Calculated properties

Hf₅Cd₄Al [P4/mmm, #123], (001) biaxial strain, ε_∥ = +1.5%, ε_⊥ = 0
functional: vdW-DF2
theoretical E_gap: 0.0 eV

Zr₂TiCo₂Si₃ [Cmc2₁, #36], +1% (001) biaxial strain
functional: HISS
theoretical E_gap: 0.0 eV

MgCdZn₄O₆ [P3m1, #156]
functional: evGW@r²SCAN
theoretical E_gap: 2.2 eV

Ti₅Pb₃ [P6₃/mcm, #193], uniaxial [0001] strain of +2.4%, laterally clamped
functional: vdW-DF
theoretical E_gap: 0.0 eV